Calculated properties

gaseous Nb(OMe), name: methoxoniobium; ωB97X-D3(BJ); E_ZPE 1.115 eV; min. harmonic vib. freq. 95 cm-1; highest ν_harm 3107 cm-1
gaseous In(iPr)2⁻, singlet, anion of: diisopropylindium; ωB97X-D3(BJ); E_ZPE 4.960 eV
gaseous GaMe2Br⁺, doublet, cation of: bromodimethylgallium; ωB97X-D3(BJ); E_ZPE 1.935 eV
gaseous SnF2(NH2)2⁻, doublet, anion of: diamidodifluorotin; ωB97X-D3(BJ); E_ZPE 1.461 eV
gaseous SnMe2(NH2)2⁺, doublet, cation of: diamidodimethyltin; ωB97X-D3(BJ); E_ZPE 3.350 eV
gaseous BMe(NMe3), name: methyl(trimethylamine)boron; ωB97X-D3(BJ); E_ZPE 4.414 eV
gaseous TaF3⁺, doublet, cation of: tantalum trifluoride; ωB97X-D3(BJ); E_ZPE 0.170 eV
gaseous [Al(NMe2)3]2, name: tris(dimethylamido)aluminium dimer; ωB97X-D3(BJ); E_ZPE 13.659 eV
gaseous CuCp(N2)⁺, doublet, cation of: (cyclopentadienyl)(dinitrogen)copper; ωB97X-D3(BJ) (remark: a structure keeps a stray imaginary mode); E_ZPE 2.400 eV
gaseous Si(tBu)Cl3, name: (tert-butyl)trichlorosilane; ωB97X-D3(BJ); E_ZPE 3.501 eV
gaseous MoBr2(CO)4⁻, doublet, anion of: dibromotetracarbonylmolybdenum; ωB97X-D3(BJ); E_ZPE 0.931 eV
gaseous ZrH2F, name: fluorodihydridozirconium; ωB97X-D3(BJ); E_ZPE 0.322 eV